MoB in Pnma by r²SCAN → E_f -0.48 eV per atom; vs observed: MoB (phase not stated): formation enthalpy = -21 kcal/mol (298 K)
Zn₂TiGeN₄ in I4̄, no. 82 by AFQMC on the volume (with the RPA's size correction and r2SCAN's curve) → equilibrium volume V0 from auxiliary-field QMC 11.82 Å³/atom, bulk modulus from auxiliary-field quantum Monte Carlo 164 GPa
NaSr₄SnSi₂ in I4/mcm, no. 140 by r²SCAN → mean atomic volume 33.5 Å³/atom
BeGe₂Te in R3m, no. 160 by r2SCAN+rVV10 → magnetic moment per atom 0.00 μB per atom